At the HSE12+SOC level, BaMgSe2 [P63/mmc] (remark: doubtful) shows an electron effective mass of 0.58 electron masses.
According to r²SCAN, Ag3VSSe3 [R3m] (remark: doubtful) has an electron effective mass of 3.80 electron masses.
According to HSE06, InAl3P2Sb2 [Cm] (remark: doubtful) has an electron effective mass of 0.31 electron masses.
According to TASK, AlGaAsSb [Cc] has an electron effective mass of 0.19 electron masses.
According to rVV10, Sc2AsPS8 [P1] has an electron effective mass of 0.84 electron masses.
At the PBEsol level, InGa3Al2N6 [Pmm2] shows an electron effective mass of 0.19 electron masses.
According to BLYP, BaPbNb2N2O4 [I4mm] (remark: doubtful) has an electron effective mass of 0.60 electron masses.
At the TASK level, Ba3B2Hf3O12 [P-62m] shows an electron effective mass of 1.47 electron masses.